Calculated properties

Task: estimate the HSE06 result for HgS (I-43m).
Answer: calculated band gap 1.08 eV
As measured, HgS (P3121) has a band gap of 2.1 eV (red form).

Task: estimate the HSE06 result for Tl2ZnI4 (P21).
Answer: calculated band gap 3.55 eV

Task: estimate the HSE06 result for thallium cobalt trichloride (TlCoCl3) (Pbca, no. 61).
Answer: calculated band gap 4.16 eV

Q: What does r2SCAN give for intermetallic Mg2Co2Sn (P4/mbm, no. 127)?
A: The calculated band gap is 0.00 eV.

Task: estimate the HSE06 result for the calcium lanthanum palladium oxide CaLa2PdO6 (P21/c, no. 14).
Answer: calculated band gap 3.63 eV

Q: What does HSE06 give for Sr2MnCrO6 (Fm-3m)?
A: The calculated band gap is 1.03 eV.

Task: estimate the HSE06 result for scheelite-type NH4ReO4 (I41/a, no. 88).
Answer: calculated band gap 5.73 eV

Q: What does HSE06 give for NiFe5(PO4)6 (P1, no. 1)?
A: The calculated band gap is 1.47 eV.

Q: What does HSE06 give for intermetallic FeNiPt2 (I4/mmm, no. 139)?
A: The calculated band gap is 0.00 eV.

Q: What does HSE06 give for TlAg2AsSe4 (I222)?
A: The calculated band gap is 0.59 eV.

Task: estimate the r²SCAN+rVV10 result for the yttrium arsenide Y6As5 (C2/m, no. 12).
Answer: calculated band gap 0.00 eV

Task: estimate the r2SCAN result for intermetallic LaPt2Ga3 (Cmcm, no. 63).
Answer: calculated band gap 0.00 eV